Simulation summary

Q: What does r²SCAN give for a neutral missing calcium atom in Ca2 Ir3 Si1 (R-3m, no. 166) (24-atom cell)?
A: The electronic DOS in a window of about ±0.4 eV centered on the Fermi energy is 0.697 states/eV per atom.

Task: estimate the HISS result for gold on the rhodium site in Mg2 Rh1 Sn1 (P63/mmc, no. 194) (1 in 8).
Answer: electronic DOS in a window of about ±0.4 eV centered on the Fermi energy 0.229 states/eV per atom

Task: estimate the MS1 result for titanium on the tungsten site in Mn4 Ru1 W1 (F-43m, no. 216) (1 in 4) (remark: doubtful: the average over energy may be far from the value at the Fermi level itself, and can even change the other way).
Answer: electronic DOS in a window of about ±0.4 eV centered on the Fermi energy 0.991 states/eV per atom

Task: estimate the AM05 result for Pb substituting for Si (site 3 of 3) in Mg9Si5 (P63/m) (1 in 10).
Answer: electronic DOS in a window of about ±0.4 eV centered on the Fermi energy 0.152 states/eV per atom

Q: What does GGA-PBEsol give for neutral palladium on the iron site in Fe4 Pd1 Pt3 (P4/mmm, no. 123) (32-atom cell)?
A: The electronic DOS in a window of about ±0.4 eV centered on the Fermi energy is 0.791 states/eV per atom, the electron spin polarization in an energy window around EF is -35.23 %, the net μ_spin per cell is 49.6 Bohr magnetons and the largest single-site spin moment (m_max) is 2.987 Bohr magnetons.

Q: What does r²SCAN+D3(BJ) give for neutral magnesium on the zinc site (8-fold site) in Ba1 Mg6 Zn4 (P-6m2, no. 187) (33-atom cell)?
A: The electronic DOS in a window of about ±0.4 eV centered on the Fermi energy is 0.388 states/eV per atom.

Task: estimate the r²SCAN+SOC result for aluminum on the silicon site in Ir1 Si1 Ta1 (Pnma, no. 62) (1 in 8).
Answer: electronic DOS in a window of about ±0.4 eV centered on the Fermi energy 0.331 states/eV per atom

Q: What does optB88-vdW give for a neutral Ta interstitial in Ta3RuSe8 (Cm) (24-atom cell)?
A: The electronic DOS in a window of about ±0.4 eV centered on the Fermi energy is 0.429 states/eV per atom.

Q: What does GGA-PBEsol give for Co2 Ru1 Si3 Ti3 (Amm2, no. 38) (remark: doubtful: the average over energy may be far from the value at the Fermi level itself, and can even change the other way)?
A: The electronic DOS in a window of about ±0.4 eV centered on the Fermi energy is 0.660 states/eV per atom.

Q: What does GGA-PBEsol give for L21 TiMn2Al?
A: The electronic DOS in a window of about ±0.4 eV centered on the Fermi energy is 0.737 states/eV per atom, the electron spin polarization in an energy window around EF is -73.36 %, the largest single-site spin moment (m_max) is 1.739 Bohr magnetons, the E_MAE (easy axis > 0) is 0.000 meV/atom, the uniaxial magnetocrystalline anisotropy constant Ku (positive for easy axis) is 0.000 MJ/m³ and the orbital magnetic moment μL of the most magnetic species is 0.028 Bohr magnetons.

Q: What does r²SCAN give for ordered SrAgAs0.5Sb0.5 (Amm2, no. 38)?
A: The electronic DOS in a window of about ±0.4 eV centered on the Fermi energy is 0.042 states/eV per atom.

Task: estimate the GGA-PBEsol result for hafnium on the niobium site (8-fold site) in Fe7 Nb6 (R-3m, no. 166) (16.7% Hf).
Answer: electronic DOS in a window of about ±0.4 eV centered on the Fermi energy 1.157 states/eV per atom, electron spin polarization in an energy window around EF -4.31 %, net μ_spin per cell 7.569 Bohr magnetons and largest single-site spin moment (m_max) 1.468 Bohr magnetons

Task: estimate the r²SCAN result for mercury on the indium site (site 1 of 5) in ordered BaIn3.5Al0.5 (C222, no. 21) (1 in 21).
Answer: electronic DOS in a window of about ±0.4 eV centered on the Fermi energy 0.278 states/eV per atom

Q: What does r²SCAN+SOC give for a neutral Ti-on-Pt antisite in TiPt2Ga (Pmmn) (32-atom cell)?
A: The electronic DOS in a window of about ±0.4 eV centered on the Fermi energy is 0.564 states/eV per atom.

Task: estimate the r²SCAN result for Fe substituting for Ru (site 1 of 2) in Ba4Ru3O10 (Cmce) (1 in 6).
Answer: electronic DOS in a window of about ±0.4 eV centered on the Fermi energy 0.248 states/eV per atom, electron spin polarization in an energy window around EF -73.28 %, net μ_spin per cell 10 Bohr magnetons and largest single-site spin moment (m_max) 1.378 Bohr magnetons

Q: What does r²SCAN give for Ba3 Cu4 P4 (P-3m1, no. 164)?
A: The electronic DOS in a window of about ±0.4 eV centered on the Fermi energy is 0.405 states/eV per atom.